{"formula": "Ga₆ZnSiN₈", "sg": "P-42m, no. 111", "case": "+1.2% [110]/[001] shear strain", "xc": "GGA-PBEsol", "mean NN distance [Å]": 1.868, "minimum first-shell coordination distance d_min of Si [Å]": 1.771, "d_max from Si to its first coordination shell [Å]": 1.776}
{"formula": "TaTiSiGe", "sg": "Pmm2, no. 25", "case": "under uniaxial strain of +2% in the [010] direction, other dimensions fixed", "xc": "r²SCAN", "mean NN distance [Å]": 2.620, "minimum first-shell coordination distance d_min of Si [Å]": 2.591, "d_max from Si to its first coordination shell [Å]": 2.731}
{"formula": "ordered W₀.₅Mo₀.₅Se₁.₇₅Te₀.₂₅", "sg": "P3m1, no. 156", "case": "-4.5% equibiaxial strain in (0001), other strain components zero", "xc": "PBE+D3(BJ)", "mean NN distance [Å]": 2.522, "minimum first-shell coordination distance d_min of Mo [Å]": 2.494, "d_max from Mo to its first coordination shell [Å]": 2.684}
{"formula": "MnCo₂Fe", "sg": "Pmmm, no. 47", "case": "fixed FeCo₂Pt cell", "xc": "GGA-PBEsol", "mean NN distance [Å]": 2.544, "average Mn-site bond length (12 nearest neighbors) [Å]": 2.571}
{"formula": "D022-Ga₃Ti", "case": "+1.6% equibiaxial strain in (100), other strain components zero", "xc": "GGA-PBEsol", "mean NN distance [Å]": 2.668, "minimum first-shell coordination distance d_min of Ga [Å]": 2.668, "d_max from Ga to its first coordination shell [Å]": 2.911}
{"formula": "ordered Ge₀.₅Si₀.₅O₂", "sg": "Cmmm, no. 65", "case": "+1.5% [001]/[010] shear strain", "xc": "GGA-PBE", "mean NN distance [Å]": 1.818, "minimum first-shell coordination distance d_min of O [Å]": 1.799, "d_max from O to its first coordination shell [Å]": 1.955}
{"formula": "ordered Hf₀.₅Ti₀.₅O₂", "sg": "C2/m, no. 12", "case": "+6.75% [010]/[001] shear strain", "xc": "GGA-PBE", "remark": "doubtful: the cells may differ in a second way, such as a distortion that only some of them made, so their differences needn't come from the stated change", "mean NN distance [Å]": 1.958, "minimum first-shell coordination distance d_min of Ti [Å]": 1.888, "d_max from Ti to its first coordination shell [Å]": 2.177}
{"formula": "TaNbW2", "sg": "P2/m", "case": "+3% uniaxial strain along [010], other dimensions held", "xc": "GGA-PBE", "mean NN distance [Å]": 2.805, "minimum first-shell coordination distance d_min of Ta [Å]": 2.810, "d_max from Ta to its first coordination shell [Å]": 2.857}
{"formula": "SnZrSe₃Te", "case": "freestanding sheet", "xc": "GGA-PBEsol", "mean NN distance [Å]": 2.691, "separation of the outermost nuclei along the surface normal [Å]": 3.474, "lattice parameter a [Å]": 3.737, "b lattice parameter [Å]": 6.827, "average Sn-site bond length (6 nearest neighbors) [Å]": 2.784}
{"formula": "ordered W₀.₅Mo₀.₅Se₂", "sg": "P-6m2, no. 187", "case": "under uniaxial strain of -2.25% in the [0001] direction, other dimensions fixed", "xc": "PBE+D3(BJ)", "mean NN distance [Å]": 2.528, "minimum first-shell coordination distance d_min of Mo [Å]": 2.524, "d_max from Mo to its first coordination shell [Å]": 2.524}
{"formula": "Al₃Te₄", "sg": "Fd-3m, no. 227", "case": "fixed Ga₃Te₄ cell", "xc": "r²SCAN", "mean NN distance [Å]": 2.731, "d_avg (Al site to first-shell neighbours) [Å]": 2.810}
{"formula": "CoFeCr₂O₆", "sg": "R3, no. 146", "case": "+1% equibiaxial strain in (11-20), other strain components zero", "xc": "GGA-PBEsol", "mean NN distance [Å]": 1.925, "minimum first-shell coordination distance d_min of Co [Å]": 1.960, "d_max from Co to its first coordination shell [Å]": 2.020}
{"formula": "FeCoB", "sg": "Ima2", "case": "+1.5% biaxial strain in the (001) plane, other dimensions held", "xc": "GGA-PBEsol", "mean NN distance [Å]": 2.123, "minimum first-shell coordination distance d_min of Fe [Å]": 2.143, "d_max from Fe to its first coordination shell [Å]": 2.678}
{"formula": "La₂O₃", "sg": "P-3m1, no. 164", "case": "fixed Y₂O₃ cell", "xc": "GGA-PBE", "mean NN distance [Å]": 2.297, "average La-site bond length (7 nearest neighbors) [Å]": 2.387}
{"formula": "CuS", "sg": "P4₂/mmc, no. 131", "case": "under uniaxial strain of +3% in the [110] direction, other dimensions fixed", "xc": "r²SCAN", "mean NN distance [Å]": 2.306, "minimum first-shell coordination distance d_min of S [Å]": 2.306, "d_max from S to its first coordination shell [Å]": 2.306}
{"formula": "PbSiGe₂", "sg": "P-4m2, no. 115", "case": "fixed SnSiGe₂ cell", "xc": "GGA-PBE", "mean NN distance [Å]": 2.501, "average Pb-site bond length (4 nearest neighbors) [Å]": 2.676}
{"formula": "ordered Sn₀.₇₅Ge₀.₇₅Si₁.₅N₄", "sg": "P1, no. 1", "case": "-2.25% equibiaxial strain in (010), other strain components zero", "xc": "r²SCAN", "mean NN distance [Å]": 1.745, "minimum first-shell coordination distance d_min of Ge [Å]": 1.784, "d_max from Ge to its first coordination shell [Å]": 1.903}
{"formula": "VTi₇", "sg": "P-6m2, no. 187", "case": "+2% equibiaxial strain in (0001), other strain components zero", "xc": "GGA-PBEsol", "mean NN distance [Å]": 2.809, "minimum first-shell coordination distance d_min of V [Å]": 2.718, "d_max from V to its first coordination shell [Å]": 2.932}
{"formula": "ordered Mg₀.₂₅Cd₀.₂₅Zn₀.₅O", "sg": "Pmm2, no. 25", "case": "-3% equibiaxial strain in (100), other strain components zero", "xc": "LDA", "mean NN distance [Å]": 1.934, "minimum first-shell coordination distance d_min of O [Å]": 1.902, "d_max from O to its first coordination shell [Å]": 2.133}
{"formula": "AlScO₃", "sg": "R3c, no. 161", "case": "+3% equibiaxial strain in (0001), other strain components zero", "xc": "GGA-PBEsol", "mean NN distance [Å]": 1.956, "minimum first-shell coordination distance d_min of Al [Å]": 1.919, "d_max from Al to its first coordination shell [Å]": 2.014}
{"formula": "VNb₂TaO₁₀", "sg": "P-4, no. 81", "case": "-3.6% equibiaxial strain in (001), other strain components zero", "xc": "GGA-PBEsol", "mean NN distance [Å]": 1.772, "minimum first-shell coordination distance d_min of V [Å]": 1.711, "d_max from V to its first coordination shell [Å]": 1.711}
{"formula": "TiCr₃Si₄", "sg": "R3, no. 146", "case": "fixed Cr₃MnSi₄ cell", "xc": "GGA-PBEsol", "mean NN distance [Å]": 2.300, "average Ti-site bond length (13 nearest neighbors) [Å]": 2.603}
{"formula": "NbTaO₅", "sg": "Pmm2, no. 25", "case": "+2.4% [100]/[010] shear strain", "xc": "GGA-PBEsol", "mean NN distance [Å]": 1.885, "minimum first-shell coordination distance d_min of Nb [Å]": 1.800, "d_max from Nb to its first coordination shell [Å]": 2.196}
{"formula": "V₃Ga₃N₈", "sg": "Pm, no. 6", "case": "under uniaxial strain of +3% in the [001] direction, other dimensions fixed", "xc": "GGA-PBEsol", "mean NN distance [Å]": 1.828, "minimum first-shell coordination distance d_min of Ga [Å]": 1.897, "d_max from Ga to its first coordination shell [Å]": 2.007}